| formula | method | remark | 0 K thermochemical limit for the reaction [eV] |
|---|---|---|---|
| the gas-phase dissociative ionization e⁻ + InMe2(NSi2H6) → InMe(NSi2H6) + CH3⁺ + 2 e⁻ | r²SCAN-D4//ωB97X-D3(BJ) | not checked against measurements | 12.55 |
| gas-phase dissociative ionization e⁻ + IrCp(CO)(SMe2) → IrCp(CO) + Me2S⁺ + 2 e⁻ | ωB97M-V//ωB97X-D3(BJ) | not checked against measurements; a ground state's spin is unsure | 10.67 |
| gas-phase ion-pair formation e⁻ + VMe → V⁺ + CH3⁻ + e⁻ | CCSD(T)//ωB97X-D3(BJ) | not checked against measurements | 8.94 |
| gas-phase dissociative ionization e⁻ + Co(MeCp)(CO)2 → Co(MeCp)(CO)⁺ + CO + 2 e⁻ | PBE0-D3(BJ)//ωB97X-D3(BJ) | not checked against measurements; the double hybrid and the other functionals disagree; a ground state's spin is unsure | 8.51 |
| gas-phase negative ion formation via e⁻ + MoFCl₂ → MoFCl + Cl⁻ | r²SCAN-D4//ωB97X-D3(BJ) | not checked against measurements | 0.56 |
| gas-phase electron-impact dissociative ionization e + AuBr₂ → AuBr⁺ + Br + 2e | ωB97M-V//ωB97X-D3(BJ) | not checked against measurements | 11.60 |
| electron-induced heterolytic cleavage HfCl(NH₂) → Hf(NH₂)⁺ + Cl⁻ in the gas phase | ωB97M-V//ωB97X-D3(BJ) | not checked against measurements; the spin-orbit correction may lower a closed shell slightly too much; spin-contaminated | 7.88 |
| the gas-phase ion-pair formation e⁻ + SiF(NHMe) → Si(NHMe)⁺ + F⁻ + e⁻ | r²SCAN-D4//ωB97X-D3(BJ) | not checked against measurements | 9.73 |